DFT results

We ran LDA on wurtzite AlN co-doped with Zn (33.3% of cation sites) and V (16.7% of cation sites) (fully relaxed, single Al24Zn16V8N48 SQS) (remark: not checked against measurements) and found that its cell length a is 3.140 Å and its c lattice parameter is 5.013 Å. When layered hexagonal (held flat) Al0.75Sc0.25N with Y on 8.33% of the cation sites (clamped to the wurtzite phase's (0001) plane at +3% biaxial strain, one quasi-random Al32Sc12Y4N48 cell) is calculated with LDA (remark: not checked against measurements), the cell length a is 3.364 Å and the c lattice parameter is 4.362 Å. When zinc blende GaN with Be on 8.33% of the cation sites and O on 8.33% of the anion sites (stress-free, one quasi-random Ga44Be4N44O4 cell) is calculated with LDA (remark: not checked against measurements), the cell length a is 4.414 Å. We ran r²SCAN+rVV10 on bulk CsCl-type RuAl (free of mechanical stress) (remark: not checked against measurements) and found that its lattice constant a is 2.981 Å. We ran GGA-PBEsol on perovskite CaTiO3:Y,Al (2 Y_Ca + 2 Al_Ti per 8 f.u.) (SQS, no configurational averaging, zero stress, space group: P1, pseudocubic axes: a ≤ b ≤ c) (remark: not checked against measurements) and found that its a-axis length is 3.767 Å, its b-axis length is 3.785 Å, its unit cell parameter c is 3.786 Å and its V per formula unit is 53.97 Å³. We ran GGA-PBEsol on layered hexagonal (held flat) GaN with Sc on 8.33% of the cation sites (clamped to the wurtzite phase's (0001) plane at +3% biaxial strain, one quasi-random Ga44Sc4N48 cell) (remark: not checked against measurements) and found that its cell length a is 3.306 Å and its c lattice parameter is 4.750 Å. We ran GGA-PBEsol on anatase-type TiO2 ((112)-oriented film under -3% biaxial strain, space group C2/c, axes of the ideal anatase cell with a ≤ b) (remark: not checked against measurements) and found that its a-axis length is 3.754 Å, its b-axis length is 3.754 Å, its unit cell parameter c is 9.413 Å, its V per formula unit is 33.06 Å³ and its largest absolute difference between a cell angle and 90° is 2.9 °. We ran r²SCAN on Ba2N (R-3m, No. 166) (remark: without dispersion, so weakly bound layers or chains may lie too far apart) and found that its a_hex is 4.010 Å and its c_hex is 22.970 Å.